Calculated properties

crystal & symmetry & theory & formation energy [eV/atom] \\
\hline
tetragonal CaScPt2Zn & I-4m2, #119 & r2SCAN meta-GGA & -0.98 \\